First-principles data

W_2 cluster on α-cristobalite SiO₂(101) with 4.9 single silanols per nm², minimum-energy piled-up or vertical arrangement by r2SCAN+rVV10 -> minimum W–W distance within the cluster 2.11 Å, min. distance to a surface hydrogen atom 2.36 Å, net Bader charge of the cluster 0.21 e, net spin magnetisation of the cluster by Hirshfeld partitioning 0.3 Bohr magnetons, cluster/support interaction energy with the isolated cluster kept at its adsorbed geometry (positive for attraction) 1.30 eV
amorphous InGaZnO₄ (a-InGaZnO₄), O atom (bonded to 1 In, 1 Ga and 1 Zn; to 2 In and 1 Ga without the defect; 1.79 Å from the defect) at an O vacancy (charge +2; the missing O was bonded to 2 Ga and 1 Zn; nearest metals Zn at 1.9 Å, Ga at 2.1 Å, Ga at 2.7 Å, In at 3.6 Å and Ga at 3.8 Å) by LAK on r2SCAN geometries (remark: such values missed their lab check; a learned potential made the glass; includes a lasting rearrangement of the glass) -> ¹⁷O C_Q 5.34 MHz